tetragonal calcium yttrium iron oxide CaYFe2O5 [No. 123], with the lattice vectors of BaYFe2O5 by HSE12s → electronic DOS in a window of about ±0.2 eV centered on the Fermi energy 0.053 states/eV per atom, spin polarisation near the Fermi level -100 %, maximum site-projected spin moment 4.053 Bohr magnetons
monoclinic vanadium molybdenum telluride V2MoTe6 [No. 12], ε_[100] = +0.75%, uniaxial by DFT (r2SCAN) → electronic DOS in a window of about ±0.2 eV centered on the Fermi energy 0.347 states/eV per atom
orthorhombic intermetallic CrCo2 [No. 63], (001)-plane biaxial strain: +2%, cell clamped out of plane by hybrid DFT (HSE06) → electronic DOS in a window of about ±0.2 eV centered on the Fermi energy 0.627 states/eV per atom, strain energy 17.55 meV/atom, mean in-plane stress (negative in compression) 13.12 GPa
Hf3Ni4 [I4/mmm] by AM05 → electronic DOS in a window of about ±0.2 eV centered on the Fermi energy 0.937 states/eV per atom
tetragonal intermetallic Ba2Pt3CuSn4 [No. 115], under an applied pressure of 1.5 GPa by MS-PBEl → electronic DOS in a window of about ±0.2 eV centered on the Fermi energy 0.482 states/eV per atom
tetragonal intermetallic Hf4MnRh3 [No. 123] by r2SCAN+rVV10+SOC → electronic DOS in a window of about ±0.2 eV centered on the Fermi energy 0.580 states/eV per atom
cubic intermetallic Mg3Cu3Bi4 [No. 215] by DFT (LDA) (remark: doubtful) → electronic DOS in a window of about ±0.2 eV centered on the Fermi energy 0.362 states/eV per atom
tetragonal intermetallic TiMn2Al [No. 123] by PBEsol+SOC → electronic DOS in a window of about ±0.2 eV centered on the Fermi energy 0.601 states/eV per atom, maximum site-projected spin moment 1.730 Bohr magnetons, maximum absolute local orbital moment 0.030 Bohr magnetons
tetragonal BaSbTe2F [No. 123] by DFT (LDA) → electronic DOS in a window of about ±0.2 eV centered on the Fermi energy 0.047 states/eV per atom
orthorhombic zirconium titanium tantalum nitride ZrTiTa2N4 [No. 25], +2% biaxial strain parallel to (001) by DFT (LDA) → electronic DOS in a window of about ±0.2 eV centered on the Fermi energy 0.364 states/eV per atom
α-CrSr2O4 by DFT (LDA) → electronic DOS in a window of about ±0.2 eV centered on the Fermi energy 0.394 states/eV per atom, spin polarisation near the Fermi level 87.95 %, maximum site-projected spin moment 1.626 Bohr magnetons
RhCoNi2Cu2 [Cm] by HISS → electronic DOS in a window of about ±0.2 eV centered on the Fermi energy 0.274 states/eV per atom, spin polarisation near the Fermi level -9.03 %, maximum site-projected spin moment 2.027 Bohr magnetons